Calculated properties

r2SCAN run on hafnium nickel silicide (HfNi4Si2) (P42/mnm, #136) finished: unscreened plasma energy of free electrons = 3.10 eV, least unscreened plasma energy over polarisations = 2.97 eV, lowest plasmon = 18.77 eV, plasmonic quality −ε1/ε2 at 633 nm = 0.41, sunlight absorbed by an opaque piece = 40 %, daylight through a 10 nm film = 31 %